zirconium tin carbide MAX phase by DFT (r2SCAN) => net magnetic moment μ 0.00 μB/atom
NiAgBi2 (space group P-3m1) by DFT (r2SCAN) => net magnetic moment μ 0.00 μB/atom